According to r2SCAN + spin-orbit coupling, Hf1 Mo1 O6 Ta1 (space group P-31c) has an orbital moment of Mo for c-axis magnetisation of -0.086 μ_B and a Mo orbital magnetic moment (spin quantization axis along [1 −1 0]) of -0.075 μ_B.
At the r2SCAN+rVV10 with HSE06 band edges level, P42/mnm ZnSb2O6 (100) on a P43212 Y2Ge2O7 (001) substrate shows a VBM of ZnSb2O6 relative to Y2Ge2O7 of -0.35 eV and a CBM of ZnSb2O6 relative to Y2Ge2O7 of -3.36 eV.
According to DFT (r2SCAN), the 193Ir Mössbauer resonance in Co1 Ir1 Se6 (space group P-1) has a quadrupolar splitting for Ir of 1.42 mm/s, an EFG tensor eigenvalue V_zz for Ir of 8.50 ×10²¹ V/m² and an EFG asymmetry parameter η at the Ir site of 0.72.
According to r2SCAN + spin-orbit coupling, La2CoC (space group Pmmn) has a Co orbital magnetic moment (spin quantization axis along [3 0 −4]) of 0.028 μ_B and a μ_orb of Co (spins ∥ [1 0 0.12]) of 0.022 μ_B.
At the DFT (r2SCAN) level, Fe2 Ir1 Ni5 (space group Pbam) shows an EFG tensor eigenvalue V_zz for Ir of 4.22 ×10²¹ V/m², an EFG asymmetry parameter η at the Ir site of 0.87, a magnitude of the Ir quadrupole coupling constant of 83.3 MHz and a highest nuclear quadrupole resonance frequency of iridium of 46.6 MHz.
At the DFT (r2SCAN) level, the 193Ir Mössbauer resonance in Br2 F4 Ir1 Rb2 (space group I4/mmm) shows a quadrupolar splitting for Ir of -6.36 mm/s, an EFG tensor eigenvalue V_zz for Ir of -41.2 ×10²¹ V/m² and an EFG asymmetry parameter η at the Ir site of 0.00.
According to r2SCAN + spin-orbit coupling, Cr14 Mn1 V1 (space group Cmmm) has an orbital moment of Mn for c-axis magnetisation of 0.008 μ_B and a manganese orbital moment m_orb for S ∥ a of 0.008 μ_B.
According to r2SCAN + spin-orbit coupling, Mn2 Mo1 V3 (space group P4/mmm) has an orbital moment of Mn for c-axis magnetisation of 0.011 μ_B and a manganese orbital moment m_orb for S ∥ a of 0.010 μ_B.